Simulation summary

xenotime yttrium(III) phosphate(100), O-terminated, with YPO2 beneath / DFT-r2SCAN / energy of occupied surface states above the valence band maximum 0.40 eV / surface LUMO depth below the bulk conduction band minimum 0.54 eV / average surface stress (fxx + fyy)/2 (positive in tension) 1.4 N/m
neodymium ferrite perovskite(100), terminated by 2 O, with Nd beneath / r2SCAN+U (remark: 4f levels left out) / energy of occupied surface states above the valence band maximum 0.24 eV / average surface stress (fxx + fyy)/2 (positive in tension) 1.0 N/m
δ-GeS2 (I41/acd), (101) surface, ending in S over Ge, S, S, GeS and S / r2SCAN+rVV10 / energy of occupied surface states above the valence band maximum 0.33 eV / surface LUMO depth below the bulk conduction band minimum 2.04 eV / average surface stress (fxx + fyy)/2 (positive in tension) 0.2 N/m
monoclinic lanthanum(III) phosphate(011), O-terminated, with O and La beneath / DFT-r2SCAN / energy of occupied surface states above the valence band maximum 0.22 eV / average surface stress (fxx + fyy)/2 (positive in tension) 1.6 N/m
6H-perovskite Ba3BiRu2O9(130), terminated by a half layer of O, with Ba3BiRu2O3 beneath / DFT-r2SCAN / energy of occupied surface states above the valence band maximum 0.51 eV / average surface stress (fxx + fyy)/2 (positive in tension) -0.1 N/m
SrGa2O4 (strontium gallate) (P21/c), (10-1) surface, terminated by a half layer of Sr, with 2 O beneath / DFT-r2SCAN / energy of occupied surface states above the valence band maximum 0.12 eV / surface LUMO depth below the bulk conduction band minimum 0.11 eV / average surface stress (fxx + fyy)/2 (positive in tension) 0.0 N/m
CaReO4Cl·2H2O(110) (Cmcm), Ca-terminated, with O beneath / DFT-r2SCAN / energy of occupied surface states above the valence band maximum 0.27 eV / average surface stress (fxx + fyy)/2 (positive in tension) -0.2 N/m
keatite (silicon(IV) oxide), (100) surface, O-terminated, with Si and O beneath / DFT-r2SCAN / energy of occupied surface states above the valence band maximum 2.34 eV / surface LUMO depth below the bulk conduction band minimum 1.51 eV / average surface stress (fxx + fyy)/2 (positive in tension) 6.6 N/m